With r2SCAN, we obtain for a (10-11)-oriented surface of hexagonal lanthanum copper oxide (LaCuO₂) (P6₃/mmc) (terminated by a half-occupied layer of La, with O beneath) a surface energy σ of 0.86 J/m².